First-principles data

Q: What does CCSD(T)//ωB97X-D3(BJ) give for the gas-phase dissociative electron attachment e⁻ + thiophene → C4H3S (SMILES [c]1ccsc1) + H⁻ (remark: not checked against measurements)?
A: The Eth (thermochemical, 0 K) is 4.21 eV.

Task: estimate the B2GP-PLYP-D3(BJ)//ωB97X-D3(BJ) result for the reaction MnCl(CO)2(g) + e⁻ → MnCl(CO)⁺(g) + CO(g) + 2e⁻ (remark: not checked against measurements; spin-contaminated).
Answer: Eth (thermochemical, 0 K) 7.51 eV

Task: estimate the PBE0-D3(BJ)//ωB97X-D3(BJ) result for the gas-phase dissociative ionization e⁻ + GeMe(CF3) → GeMe⁺ + CF3 + 2 e⁻ (remark: not checked against measurements).
Answer: Eth (thermochemical, 0 K) 9.67 eV

Task: estimate the CCSD(T)//ωB97X-D3(BJ) result for the gas-phase dissociative electron attachment e⁻ + SnMeI3 → SnI3⁻ + CH3 (remark: not checked against measurements).
Answer: Eth (thermochemical, 0 K) -1.26 eV

Task: estimate the B2GP-PLYP-D3(BJ)//ωB97X-D3(BJ) result for the gas-phase dissociative ionization e⁻ + P(OEt) → P + OEt⁺ (rearranged) + 2 e⁻ (remark: not checked against measurements).
Answer: Eth (thermochemical, 0 K) 9.57 eV

Task: estimate the CCSD(T)//ωB97X-D3(BJ) result for the gas-phase ion-pair formation e⁻ + SbMe2(iPr) → SbMe(iPr)⁺ + CH3⁻ + e⁻ (remark: not checked against measurements).
Answer: Eth (thermochemical, 0 K) 9.74 eV

Q: What does r2SCAN-D4//ωB97X-D3(BJ) give for the gas-phase dissociative ionization e⁻ + C2F5CN → CF2CF2CN⁺ + F + 2 e⁻ (parent molecule: pentafluoropropionitrile)?
A: The Eth (thermochemical, 0 K) is 14.63 eV.

Task: estimate the PBE0-D3(BJ)//ωB97X-D3(BJ) result for the gas-phase dissociative ionization e⁻ + TaO(OMe)2 → Ta(OMe)2 + O⁺ + 2 e⁻ (remark: not checked against measurements; a ground state's spin is unsure).
Answer: Eth (thermochemical, 0 K) 21.57 eV

Task: estimate the PBE0-D3(BJ)//ωB97X-D3(BJ) result for the gas-phase dissociative ionization e⁻ + WO2Cl2 → WO2Cl⁺ + Cl + 2 e⁻ (remark: not checked against measurements).
Answer: Eth (thermochemical, 0 K) 14.09 eV

Task: estimate the CCSD(T)//ωB97X-D3(BJ) result for dissociative ionization of gaseous ZnH by electron impact to give Zn + H⁺ + 2 e⁻ (remark: not checked against measurements).
Answer: Eth (thermochemical, 0 K) 14.44 eV

Q: What does ωB97M-V//ωB97X-D3(BJ) give for the reaction GeH(NH2)(g) + e⁻ → GeH(g) + NH2⁻(g) (remark: not checked against measurements)?
A: The Eth (thermochemical, 0 K) is 3.07 eV.

Q: What does CCSD(T)//ωB97X-D3(BJ) give for dissociative ionization of gaseous MoH(CO)4 by electron impact to give MoH(CO)3 + CO⁺ + 2 e⁻ (remark: not checked against measurements)?
A: The Eth (thermochemical, 0 K) is 15.51 eV.

Q: What does B2GP-PLYP-D3(BJ)//ωB97X-D3(BJ) give for the gas-phase ion-pair formation e⁻ + NiCp2 → NiCp⁺ + Cp⁻ + e⁻ (remark: not checked against measurements)?
A: The Eth (thermochemical, 0 K) is 8.57 eV.

Task: estimate the r2SCAN-D4//ωB97X-D3(BJ) result for the gas-phase ion-pair dissociation e⁻ + GeH3Cl → GeH3⁺ + Cl⁻ + e⁻ (remark: not checked against measurements).
Answer: Eth (thermochemical, 0 K) 8.63 eV

Task: estimate the ωB97M-V//ωB97X-D3(BJ) result for the gas-phase dissociative electron attachment e⁻ + RhCp(thf) → RhCp⁻ + THF (thf: tetrahydrofuran) (remark: not checked against measurements).
Answer: Eth (thermochemical, 0 K) 0.25 eV

Task: estimate the B2GP-PLYP-D3(BJ)//ωB97X-D3(BJ) result for the gas-phase dissociative electron attachment e⁻ + IrCp(CO)(PMe3) → Ir(CO)(PMe3) + Cp⁻ (remark: not checked against measurements).
Answer: Eth (thermochemical, 0 K) 2.43 eV

Q: What does PBE0-D3(BJ)//ωB97X-D3(BJ) give for the gas-phase ion-pair formation e⁻ + SeMe(iPr) → Se(iPr)⁻ + CH3⁺ + e⁻ (remark: not checked against measurements)?
A: The Eth (thermochemical, 0 K) is 10.83 eV.

Q: What does B2GP-PLYP-D3(BJ)//ωB97X-D3(BJ) give for the gas-phase ion-pair formation e⁻ + GeH3(SiH3) → GeH3⁻ + SiH3⁺ + e⁻ (remark: not checked against measurements)?
A: The Eth (thermochemical, 0 K) is 9.60 eV.

Q: What does ωB97M-V//ωB97X-D3(BJ) give for the gas-phase dissociative ionization e⁻ + BH3(NHMe2) → BH3⁺ + HNMe2 + 2 e⁻ (remark: not checked against measurements)?
A: The Eth (thermochemical, 0 K) is 13.36 eV.

Task: estimate the ωB97M-V//ωB97X-D3(BJ) result for F atom elimination from gaseous CHF=CF upon electron capture to leave the C2HF⁻ anion (parent molecule: 1,2-difluorovinyl radical) (remark: not checked against measurements).
Answer: Eth (thermochemical, 0 K) 2.64 eV

Task: estimate the CCSD(T)//ωB97X-D3(BJ) result for the gas-phase dissociative ionization e⁻ + Cu(OEt) → Cu⁺ + OEt + 2 e⁻ (remark: not checked against measurements; a structure keeps a stray imaginary mode).
Answer: Eth (thermochemical, 0 K) 10.47 eV

Q: What does PBE0-D3(BJ)//ωB97X-D3(BJ) give for the gas-phase dissociative electron attachment e⁻ + HfCl(OH)2 → Hf(OH)2⁻ + Cl (remark: not checked against measurements)?
A: The Eth (thermochemical, 0 K) is 5.00 eV.

Q: What does r2SCAN-D4//ωB97X-D3(BJ) give for dissociative electron attachment to gas-phase NbF5 yielding NbF4⁻ + F (remark: not checked against measurements)?
A: The Eth (thermochemical, 0 K) is 4.19 eV.

Q: What does r2SCAN-D4//ωB97X-D3(BJ) give for the reaction MnH(CO)5(g) + e⁻ → MnH(CO)4⁺(g) + CO(g) + 2e⁻ (remark: not checked against measurements; a ground state's spin is unsure)?
A: The Eth (thermochemical, 0 K) is 10.92 eV.

Q: What does ωB97M-V//ωB97X-D3(BJ) give for the gas-phase dissociative ionization e⁻ + HfCpBr3 → HfCpBr2⁺ + Br + 2 e⁻ (remark: not checked against measurements)?
A: The Eth (thermochemical, 0 K) is 10.95 eV.

Task: estimate the ωB97M-V//ωB97X-D3(BJ) result for dissociative electron attachment to gas-phase ScBr2(NH2) yielding ScBr(NH2)⁻ + Br (remark: not checked against measurements).
Answer: Eth (thermochemical, 0 K) 3.53 eV

Q: What does r2SCAN-D4//ωB97X-D3(BJ) give for the gas-phase dissociative ionization e⁻ + B(CH2tBu)Cl2 → BCl2⁺ + CH2tBu + 2 e⁻ (remark: not checked against measurements)?
A: The Eth (thermochemical, 0 K) is 11.49 eV.

Task: estimate the PBE0-D3(BJ)//ωB97X-D3(BJ) result for the gas-phase dissociative ionization e⁻ + In(dmae) → In + dmae⁺ (rearranged) + 2 e⁻ (dmae: 2-dimethylaminoethoxo) (remark: not checked against measurements).
Answer: Eth (thermochemical, 0 K) 8.64 eV

Q: What does ωB97M-V//ωB97X-D3(BJ) give for the gas-phase dissociative ionization e⁻ + YMe → Y⁺ + CH3 + 2 e⁻ (remark: not checked against measurements; a ground state's spin is unsure; spin-contaminated)?
A: The Eth (thermochemical, 0 K) is 9.00 eV.

Task: estimate the PBE0-D3(BJ)//ωB97X-D3(BJ) result for the gas-phase dissociative electron attachment e⁻ + nBu → nPr + CH2⁻ (parent molecule: butyl radical) (remark: not checked against measurements).
Answer: Eth (thermochemical, 0 K) 3.61 eV

Task: estimate the r2SCAN-D4//ωB97X-D3(BJ) result for the gas-phase dissociative ionization e⁻ + PH2Me → PHMe⁺ + H + 2 e⁻ (remark: not checked against measurements).
Answer: Eth (thermochemical, 0 K) 12.17 eV

Task: estimate the B2GP-PLYP-D3(BJ)//ωB97X-D3(BJ) result for the gas-phase ion-pair formation e⁻ + n-C3F7 → CF3CF2CF⁺ (rearranged) + F⁻ + e⁻ (parent molecule: heptafluoropropyl radical) (remark: not checked against measurements).
Answer: Eth (thermochemical, 0 K) 10.52 eV